Task: estimate the DFT (PBE) result for KSb₅S₈ (#7).
Answer: length of lattice vector a 8.709 angstrom, lattice parameter b 19.726 angstrom, cell length c 12.624 angstrom and beta 133.59 degrees

Q: What does revTPSS give for MgNi3C (Pm-3m)?
A: The Ni spin magnetic moment ms is 0.00 μ_B.